Calculated properties

Task: estimate the a mean-field microkinetic model on optB88-vdW//rev-vdW-DF2 (worse than guessing on published processes) result for Mo3Si-on-Mo3Si(110) thermal ALD (Si-terminated starting surface, Mo(CO)6 pulse then SiH3Cl pulse) (doses: 10 Pa for 2 s then 100 Pa for 10 s, with 5 s purges) (remark: this model missed its lab check; growth from the precursor alone may be false; the model has no sink for the precursor's carbon, so any that stays limits growth; no growth of Mo3Si; that may be false, as this functional puts deposition too far uphill).
Answer: net Mo growth per cycle (100 °C) 0.00 atoms/nm², net Si growth per cycle (100 °C) 0.00 atoms/nm², net Mo growth per cycle (200 °C) 0.0052 atoms/nm², net Si growth per cycle (200 °C) 0.010 atoms/nm², net Mo growth per cycle (300 °C) 0.018 atoms/nm² and net Si growth per cycle (300 °C) 0.035 atoms/nm²

Task: estimate the a mean-field microkinetic model on optB88-vdW//rev-vdW-DF2 (worse than guessing on published processes) result for thermal ALD of MoSi2 on Si-terminated tetragonal MoSi2(112) using MoI4 and then Si2H6 (doses: 10 Pa for 2 s then 100 Pa for 10 s, with 5 s purges) (remark: this model missed its lab check; growth from the precursor alone may be false; some by-products' volatility is assumed; saturation is unsure, as dense layers rebuild the surface; self-limited growth, off the film's composition; the amount may depend on the film's assumed reach).
Answer: net Mo growth per cycle (200 °C) 2.9 atoms/nm² and net Si growth per cycle (200 °C) 2.2 atoms/nm²

Q: What does a mean-field microkinetic model on r²SCAN+rVV10//rev-vdW-DF2 (worse than guessing on published processes) give for thermal ALD of Mo on Mo(110) from Mo(PhEt)2, then O2, then NH3 (doses: 10 Pa for 2 s then 100 Pa for 10 s then 100 Pa for 10 s, with 5 s purges, PhEt: ethylbenzene) (remark: this model missed its lab check; the model has no sink for the precursor's carbon, so any that stays limits growth; saturation is unsure, as dense layers rebuild the surface; no growth of Mo, with solid MoO2 favoured; that may be false, as this functional puts deposition too far uphill)?
A: The net Mo growth per cycle (100 °C) is 0.00 atoms/nm².